DFT results

We ran PBEsol ΔSCF on r2SCAN+rVV10 geometries on a surface Mo atom (bonded to H and 10 Mo, and to O of the adsorbate; 0.1 Å above the adsorbate-free surface's top heavy atom) beside reacted MeOH (split into CH3O (on Mo) and H (on Mo)) on bare Mo(110) surface (coverage 0.89 per nm²) (remark: other products may be lower) and found that its Mo 3d5/2 core-level binding energy (CLBE, Fermi-level reference, aligned to one measured peak) is 227.90 eV and its ΔBE(Mo 3d5/2) vs. the substrate peak is 0.00 eV.

We ran PBEsol ΔSCF on r2SCAN+rVV10 geometries on a Mo atom (bonded to 6 F, and to O of the surface) of intact adsorbed MoF6 on Ru(0001) with a quarter monolayer of atomic oxygen adsorbed at hcp hollows in a (2×2) arrangement (coverage 0.99 per nm²) (remark: its lab check passed, but had no case like this; partly dissociated, with a bond stretched by over 18%; its calibration, in a metal, may not carry over; less sure for a transition metal in a compound) and found that its Mo 3d5/2 core-level binding energy (CLBE, Fermi-level reference, aligned to one measured peak) is 230.63 eV.

We ran r2SCAN ΔSCF on r2SCAN+rVV10 geometries on a Mo atom (bonded to 6 F, and to O of the surface) of intact adsorbed MoF6 on non-crystalline InGaZnO4 carrying 6.9 OH per nm² of surface (coverage 0.86 per nm²) (remark: its lab check passed, but had no case like this; one small patch, and a learned potential made the glass; the surface is metastable, as it has a lower form; its calibration, in a metal, may not carry over; at best metastable, as a reacted form is lower; a bond of the surface opens; less sure, as electrons probably drifted into a level that the hole pulls down; functionals disagree widely; less sure for a transition metal in a compound) and found that its EB(Mo 3d5/2) (adsorbate-free surface E_vac = 0, calibrated to one experimental line) is 238.89 eV.

We ran r2SCAN ΔSCF on r2SCAN+rVV10 geometries on a Mo atom (in ClMoO2; bonded to 2 O and Cl, and to Ir of the surface) of the adsorbed product of the step MoO2Cl2 → MoO2Cl* + Cl* on bare Ir(111) surface (coverage 0.98 per nm²) (remark: its lab check passed, but had no case like this; its calibration, in a metal, may not carry over; the product may have lower forms; less sure for a transition metal in a compound) and found that its Mo 3d5/2 core-level binding energy (CLBE, Fermi-level reference, aligned to one measured peak) is 229.67 eV.

When a Mo atom (bonded to 1 O at 2.29 Å, 8 Mo at 2.52 to 3.15 Å and 1 Si at 2.60 Å; in the electrode's outer plane) in a stack of Mo(110)/amorphous SiO2/Mo(110) with an excess of 1.8 O atoms nm⁻² is calculated with LAK ΔSCF on r2SCAN geometries (remark: atoms' shifts narrowly missed their lab check; one small model of the interface; the stack has a lower, rebuilt form), the Mo 3d5/2 core-electron binding energy (CEBE) from the Fermi level, with one-line calibration to experiment is 228.02 eV and the Mo 3d core-level shift (CLS) with respect to the mean line inside the electrode is -0.10 eV.

We ran LAK ΔSCF on r2SCAN geometries on a Mo atom (bonded to 14 Mo at 2.67 to 3.19 Å; 4.4 Å into the electrode from the electrode's outer plane) in a stack of monoclinic HfO2(010) between Mo(110) electrodes (remark: atoms' shifts narrowly missed their lab check; one small model of the interface) and found that its Mo 3d5/2 core-electron binding energy (CEBE) from the Fermi level, with one-line calibration to experiment is 228.17 eV and its Mo 3d core-level shift (CLS) with respect to the mean line inside the electrode is -0.01 eV.

We ran PBEsol ΔSCF on r2SCAN+rVV10 geometries on a Mo atom (bonded to 6 F, and to O of the surface) of intact adsorbed MoF6 on non-crystalline HfO2 carrying 6.7 OH per nm² of surface (coverage 0.84 per nm²) (remark: its lab check passed, but had no case like this; one small patch, and a learned potential made the glass; partly dissociated, with a bond stretched by over 18%; its calibration, in a metal, may not carry over; a bond of the surface opens; less sure, as electrons probably drifted into a level that the hole pulls down; functionals disagree widely; less sure for a transition metal in a compound) and found that its EB(Mo 3d5/2) (adsorbate-free surface E_vac = 0, calibrated to one experimental line) is 238.29 eV.

We ran HSE06 ΔSCF on r2SCAN+rVV10 geometries on a Mo atom (in ClMoO2; bonded to 2 O and Cl, and to O of the surface) of reacted MoO2Cl2 (split into ClMoO2 (on In and O) and Cl (on In)) on pristine bixbyite-type In2O3(111) (coverage 0.56 per nm²) (remark: its lab check passed, but had no case like this; its calibration, in a metal, may not carry over; other products may be lower; less sure, as electrons probably drifted into a level that the hole pulls down; functionals disagree widely; less sure for a transition metal in a compound) and found that its EB(Mo 3d5/2) (adsorbate-free surface E_vac = 0, calibrated to one experimental line) is 238.62 eV.